Computed values

anatase (TiO2), complex of a Mg substitutional on Ti and a N substitutional on O (MgTi–NO), charge 0, spin 1/2, about Cs symmetry, nucleus: Ti with 5 O at 1.85 to 2.11 Å and 1 N at 1.95 Å, 1.95 Å from the atom with the most spin; DD-PBE0 on HSE06 geometries; isotropic ⁴⁷Ti hyperfine coupling a 3.71 MHz; axial ⁴⁷Ti hyperfine coupling b (A∥ = a + 2b) 0.26 MHz; quadrupole coupling eQVzz/h of ⁴⁷Ti 26.9 MHz; net spin on the atom (in its Voronoi cell) -0.020 electrons